We ran r²SCAN on Cr6IrRh in Pm-3 (-2% (001) biaxial strain) and found that its density is 10.62 g/cc, its average nearest-neighbor distance is 2.309 Å, its d_min(Ir–first shell) is 2.535 Å, its longest center-to-vertex distance in the Ir coordination polyhedron is 2.588 Å and its perpendicular strain ε_⊥ along the (001) normal is 1.758 %. We ran MACE-MPA-0 (machine-learned potential) on MgAl2GeO6 in R-3 and found that its Hill-averaged shear modulus G_H is 84.87 GPa, its E_Hill is 211.4 GPa, its stiffness matrix element C11 is 390.7 GPa, its stiffness matrix element C12 is 123.8 GPa, its stiffness matrix element C13 is 36.69 GPa and its stiffness matrix element C33 is 186.2 GPa. When rock-salt InSb in Fm-3m (under an applied pressure of 1 GPa) is calculated with MACE-MPA-0 (machine-learned potential), the longitudinal acoustic velocity (polycrystalline average) is 3.332 km s⁻¹, the transverse elastic wave velocity in the polycrystal is 1.672 km s⁻¹ and the Debye characteristic temperature from elastic data is 183.9 K. Experimentally, InSb (F-43m) at ambient pressure has a longitudinal speed of sound of 3.8 km/s and a transverse speed of sound of 1.91 km/s (293 K). Experimentally, InSb (zincblende, F-43m) at ambient pressure has a Debye temperature of 200 K (from elastic constants). We ran r2SCAN+rVV10 on PbFBr in P4/nmm and found that its density is 7.735 g/cc, its average nearest-neighbor distance is 2.753 Å, its lattice constant a is 4.171 Å, its lattice parameter c is 7.556 Å and its shortest Pb–X distance (X any atom) is 2.539 Å. In the lab, it shows a = 4.18, c = 7.59 Å (PbFCl type). When Sr2RuFeO6 in C2/m is calculated with rev-vdW-DF2+U, the net magnetic moment μ is 0.47 μB/atom. We ran LDA on Mn2Au4Cu3 in C2/m and found that its net magnetic moment μ is 0.89 μB/atom. When InCdCrBr6 in P312 is calculated with SevenNet-l3i5 (machine-learned potential), the lowest zone-centre optic mode frequency (negative when imaginary) is 30.02 1/cm. We ran GGA-PBEsol on Cr5Au3 in P4/mmm (remark: doubtful; without LO-TO splitting) and found that its highest-frequency Γ mode without LO–TO splitting is 271 1/cm. We ran GFN1-xTB (tight binding) on Ag2ZnCl4 in Aem2 and found that its conduction-band effective mass is 0.91 m0. When Ca2CdPBi in Cmc21 is calculated with HSE, the theoretical bandgap energy is 0.79 eV. We ran r2SCAN+D3(BJ)-ATM on C6H11AuCl2S3 in P212121 and found that its conduction-band effective mass is 2.34 m0. When TaNb2Si2 in P4/mbm (+0.8% (110) biaxial strain) is calculated with MACE-MPA-0 (machine-learned potential), the E_strain is 2.463 meV/atom and the mean biaxial stress (tension positive) is 3.101 GPa.